Q: What does HSE give for the diyttrium triselenide (010) surface [C2/c] (film thickness 12.0 Å)?
A: The surface energy σ is 0.42 J/m^2.

Task: estimate the HSE result for the BaCu4P2 (110) surface [C2/m] (film thickness 11.4 Å) (remark: doubtful: it includes the strain energy of another functional's geometry).
Answer: surface energy σ 0.78 J/m^2

Q: What does r²SCAN+D3(BJ) give for the (100) surface of Cs2TlVSe4 [I-42m] (8.4 Å film)?
A: The surface energy σ is 0.26 J/m^2.

Q: What does WC give for the Cs2Ga3 (101) surface [I4/mmm] (film thickness 17.3 Å) (remark: doubtful: it includes the strain energy of another functional's geometry)?
A: The surface energy σ is 0.15 J/m^2.

Task: estimate the rev-vdW-DF2 result for the LiBa2AgP2 (11-20) surface [P-6m2] (film thickness 8.9 Å) (remark: doubtful: it includes the strain energy of another functional's geometry).
Answer: surface energy σ 0.85 J/m^2

Task: estimate the rVV10 result for the UCoGe (010) surface [Pnma] (film thickness 6.5 Å) (remark: doubtful: it includes the strain energy of another functional's geometry).
Answer: surface energy σ 1.53 J/m^2

Q: What does LDA give for the ordered ZnSe0.4Te0.6 (100) surface [Imm2] (film thickness 6.3 Å) (remark: doubtful: it includes the strain energy of another functional's geometry)?
A: The surface energy σ is 0.53 J/m^2.

Q: What does r²SCAN+SOC give for the HfTi2Sb (001) surface [Cmcm] (film thickness 3.9 Å) (remark: doubtful: it includes the strain energy of another functional's geometry)?
A: The surface energy σ is 1.82 J/m^2.

Q: What does GGA-PBEsol give for the SrMgPdSi2 (100) surface [I-4m2] (film thickness 6.3 Å)?
A: The surface energy σ is 1.18 J/m^2.

Q: What does LDA give for the (101) surface of Ca3W2N6 [I4/mmm] (11.4 Å film) (remark: doubtful: it includes the strain energy of another functional's geometry)?
A: The surface energy σ is 1.40 J/m^2.

Task: estimate the r²SCAN result for the Sc2PdSi2 (100) surface [P4/mbm] (film thickness 6.3 Å).
Answer: surface energy σ 1.70 J/m^2

Q: What does GGA-PBEsol give for the NiCu8Ga6 (0001) surface [R-3] (film thickness 9.9 Å)?
A: The surface energy σ is 1.20 J/m^2.

Q: What does HISS+SOC give for the ordered Hf0.5Zr0.5B2 (11-20) surface [P6/mmm] (film thickness 6.3 Å) (remark: doubtful: it includes the strain energy of another functional's geometry)?
A: The surface energy σ is 4.00 J/m^2.

Task: estimate the optPBE-vdW result for the ordered CdS0.6Te0.4 (11-20) surface [R3m] (film thickness 6.4 Å) (remark: doubtful: it includes the strain energy of another functional's geometry).
Answer: surface energy σ 0.37 J/m^2

Q: What does GGA-PBEsol give for the (100) surface of La2Rh2In3 [C2/m] (9.4 Å film)?
A: The surface energy σ is 1.05 J/m^2.

Q: What does MS-PBEl give for the full-Heusler ZrNi2In (110) surface (film thickness 4.4 Å) (remark: doubtful: it includes the strain energy of another functional's geometry)?
A: The surface energy σ is 1.56 J/m^2.

Task: estimate the HSE result for the (100) surface of CoVO4 [C2/m] (11.0 Å film).
Answer: surface energy σ 0.90 J/m^2

Q: What does PET-MAD-S 1.6 (machine-learned potential) give for the (010) surface of Cd5HgO6 [C2/m] (5.0 Å film)?
A: The surface energy σ is 1.59 J/m^2.

Q: What does GGA-PBEsol give for the pyrite-type plumbic oxide (001) surface (film thickness 5.4 Å)?
A: The surface energy σ is 0.96 J/m^2.

Task: estimate the PET-MAD-S 1.6+D3(BJ) (machine-learned potential) result for the ordered MgS0.5Te0.5 (11-20) surface [R3m] (film thickness 12.8 Å).
Answer: surface energy σ 0.47 J/m^2

Task: estimate the SOGGA result for the La2YNi (110) surface [P4mm] (film thickness 9.8 Å) (remark: doubtful: it includes the strain energy of another functional's geometry).
Answer: surface energy σ 0.89 J/m^2

Q: What does MACE-MPA-0 (machine-learned potential) give for the monoclinic lanthanum orthotantalate (001) surface [P21/c] (film thickness 11.5 Å)?
A: The surface energy σ is 0.91 J/m^2.

Task: estimate the r²SCAN result for the SrRhBi (010) surface [P21/m] (film thickness 4.5 Å).
Answer: surface energy σ 0.82 J/m^2

Q: What does r²SCAN+SOC give for the (010) surface of Sr2AuCu [P21/m] (8.9 Å film) (remark: doubtful: it includes the strain energy of another functional's geometry)?
A: The surface energy σ is 0.65 J/m^2.